Calculated properties

According to PBE, CsGaSe2 (I-4, #82) has a magnetic moment per atom of 0.00 μ_B/atom.
According to r²SCAN, Ca2LaVO6 (Cmc21, #36) has a magnetic moment per atom of 0.00 μ_B/atom.
According to r²SCAN, KIrCl4F2 (C2/c) has a magnetic moment per atom of 0.00 μ_B/atom.
At the r²SCAN level, CsV3Pb4Bi (P6/mmm, #191) shows a magnetic moment per atom of 0.00 μ_B/atom.
According to HSE06, NaMgAs (P4/nmm, #129) has a magnetic moment per atom of 0.00 μ_B/atom.
At the r²SCAN level, HfH3 (Fm-3m, #225) shows a magnetic moment per atom of 0.00 μ_B/atom.
According to r²SCAN, Na2Pd(SeO4)2 (P-1, #2) has a magnetic moment per atom of 0.00 μ_B/atom.
At the PBE level, Cd3Mn5O12 (P1, #1) shows a magnetic moment per atom of 0.05 μ_B/atom.
According to PBE, MnGa4N5 (I-4) has a magnetic moment per atom of 0.40 μ_B/atom.
According to r²SCAN, ReF4 (P2/c, #13) has a magnetic moment per atom of 0.00 μ_B/atom.
At the HSE06+D3 level, Cu2ZnSiTe4 (I-42m, #121) shows a magnetic moment per atom of 0.00 μ_B/atom.
At the HSEsol level, SrH (P-3m1, #164) shows a magnetic moment per atom of 0.00 μ_B/atom.
At the PBE level, La2IrIn (Fm-3m) shows a magnetic moment per atom of 0.00 μ_B/atom.
According to r²SCAN, Sr5Fe6O18 (R3m, #160) (remark: the magnetic order is undecided) has a magnetic moment per atom of 0.55 μ_B/atom.
At the r²SCAN level, PbBO3 (R-3, #148) shows a magnetic moment per atom of 0.00 μ_B/atom.
At the r²SCAN level, Cr2TaWO8 (Cmmm, #65) shows a magnetic moment per atom of 0.00 μ_B/atom.
At the r²SCAN level, Ti3Fe4Co8 (Pm-3m) shows a magnetic moment per atom of 1.34 μ_B/atom.
At the r2SCAN+rVV10 level, CrWF6 (R-3) shows a magnetic moment per atom of 0.75 μ_B/atom.
According to HSEsol, ThNH (P63/mmc, #194) has a magnetic moment per atom of 0.00 μ_B/atom.
At the r2SCAN+rVV10 level, KCu2ClF5 (Cc) shows a magnetic moment per atom of 0.00 μ_B/atom.
At the PBE0 level, Li2Be(CO3)2 (C2, #5) shows a magnetic moment per atom of 0.00 μ_B/atom.
According to PBE, Li2MoO4 (Cmcm, #63) has a magnetic moment per atom of 0.00 μ_B/atom.
According to PBE, Cs3U3Se2S4 (C2/m, #12) has a magnetic moment per atom of 0.00 μ_B/atom.
According to r²SCAN, BaRhSn (P4/nmm, #129) has a magnetic moment per atom of 0.00 μ_B/atom.